Calculated properties

According to DFT-PBEsol, W2Nb (space group Cmcm) has a volume per atom of 16.2 Å3/atom.

According to DFT-PBEsol, CaMg₂H₆ (space group P4/mmm) (in the SrMg₂H₆ lattice) has a computed lowest direct band-gap energy E_dir of 2.247 eV.